VRuAgZn in #216, on the lattice of VRuRhZn; r2SCAN; magnetic moment per atom: 0.39 μB per atom